First-principles data

* ZnO, S_O–N_O pair, charge +2, spin 1/2, about C1 symmetry, nucleus: Zn with 3 O at 1.95 to 1.97 Å and 1 N at 2.05 Å, 2.05 Å from the atom with the most spin: PBEsol on HSE06 geometries (remark: the isotropic part lacks core polarization) isotropic ⁶⁷Zn hyperfine coupling a -8.82 MHz, axial ⁶⁷Zn hyperfine coupling b (A∥ = a + 2b) 1.37 MHz